We ran r2SCAN on MgNiPdZn in F-43m and found that its interband contribution to ε_2 at 3 eV is 7.7 and its interband contribution to ε_2 at 5 eV is 5.1.